formula  symmetry  case  theory  remark  result
(2×1)-reconstructed Ge(100) surface with each dimer capped by one OH and one H and all OH on the same side of the row  -  band of the bend of OH bonded to Ge (the lower in wavenumber of 2 such; one mode per cell) at the reacting site after the step O-H* + SiMe3(NMe2) → O-SiMe3* + HNMe2, 1.3 nm² cell  rev-vdW-DF2  the product may have lower forms  ω_harm 877 1/cm
hydroxylated α-Al₂O₃(0001) (15.3 bridging OH/nm²)  -  band of the bend of OH bonded to two Al (mixed with the rock of CH3 bonded to Si; the 3rd highest in wavenumber of 3 such; 2 modes per cell) at the reacting site after the step O-H* + SiMe3Cl → O-SiMe3* + HCl, 1.4 nm² cell  r2SCAN+rVV10  such values missed their lab check in r2SCAN+rVV10; the product may have lower forms  intensity-weighted average harmonic wavenumber 793 1/cm
amorphous HfO₂ with a surface OH density of 6.7 nm⁻²  -  band of the torsion of OH bonded to Hf (mixed with the bend of OH bonded to two Hf; the higher in wavenumber of 2 such; one mode per cell), 1.2 nm² cell  DFT (PBEsol)  such values missed their lab check in r2SCAN+rVV10; one small patch, and a learned potential made the glass  ω_harm 701 1/cm
4H-SiC  -  complex formed by a carbon self-interstitial and an interstitial oxygen atom, 4H polytype, charge +1, Cs symmetry, local vibrational mode: the 3rd highest of 4  HSE06 at r2SCAN's lattice  -  harmonic vibrational wavenumber 1078 1/cm
wurtzite GaN  No. 186  complex formed by a substitutional boron impurity at the gallium site and a substitutional fluorine impurity at the nitrogen site, charge 0, C3v symmetry, local vibrational mode: the 2nd highest of 5, 2-fold degenerate  HSE06 at r2SCAN's lattice  may lie within the host's longitudinal optical band  harmonic vibrational wavenumber 800 1/cm
c-Si  -  complex formed by a substitutional boron impurity and a substitutional nitrogen impurity, charge -1, C3v symmetry, local vibrational mode: the highest of 2, 2-fold degenerate  r2SCAN meta-GGA  -  harmonic vibrational wavenumber 710 1/cm; vibrational wavenumber in the harmonic approximation using a cell with 64 sites and a single k point 712 1/cm; mode wavenumber in the harmonic approximation (defect B as B-10 rather than B-11) 738 1/cm
gaseous NbI3  -  name: niobium triiodide  ωB97X-D3(BJ)  -  ω_harm (mode 1 of 6, numbered by increasing wavenumber) 26 1/cm; ω_harm (mode 2 of 6, numbered by increasing wavenumber) 40 1/cm; ω_harm (mode 3 of 6, numbered by increasing wavenumber) 46 1/cm; ω_harm (mode 4 of 6, numbered by increasing wavenumber) 175 1/cm; ω_harm (mode 5 of 6, numbered by increasing wavenumber) 256 1/cm; ω_harm (mode 6 of 6, numbered by increasing wavenumber) 304 1/cm
bare AlN(10-10)  -  band of the skeletal bend at Al bonded to four N (mixed with the antisymmetric Al-N stretch of N bonded to three Al and Si; skeletal bend at Si bonded to three C and N; the lower in wavenumber of 2 such; one mode per cell) at the reacting site after the step SiMe3(NMe2) → SiMe3* + NMe2*, 0.9 nm² cell  DFT (PBEsol)  the product may have lower forms  ω_harm 591 1/cm
α-cristobalite SiO2(101) with 4.9 single silanols per nm²  -  band of the Si-O stretch of OH bonded to Hf and Si (mixed with the motion of the slab's own bonds; one mode per cell) at the reacting site before the step O-HfCl3* + H2O → O-HfCl2(OH)* + HCl (earlier: HfCl4 binds at O-H and loses Cl as HCl), 1.6 nm² cell  rev-vdW-DF2  such values missed their lab check in r2SCAN+rVV10; less sure, as it couples to atoms that were held  ω_harm 799 1/cm
bare Ru(0001)  -  band of the rock of CH3 bonded to N (the 2nd highest in wavenumber of 3 such; one mode per cell) at the reacting site before the step NMe2* + H* → HNMe2 (earlier: HNMe2 dissociates at a bond to H), 1.0 nm² cell  rev-vdW-DF2  such values missed their lab check in r2SCAN+rVV10  ω_harm 1082 1/cm
2H-WSe₂  -  substitutional oxygen impurity at the selenium site, 2H polytype, at the measured lattice, charge 0, C3v symmetry, local vibrational mode: the highest of 3  RPBE  -  harmonic vibrational wavenumber 504 1/cm
pristine Cu(111) slab  -  band of the C-C stretch of CH bonded to two C (mixed with the bend of CH bonded to two C; the 3rd highest in wavenumber of 3 such; one mode per cell) at the reacting site after the step aniline → NHPh* + H* (aniline dissociates at a bond to H), 0.9 nm² cell  r2SCAN+rVV10  such values missed their lab check in r2SCAN+rVV10; the product may have lower forms  ω_harm 1034 1/cm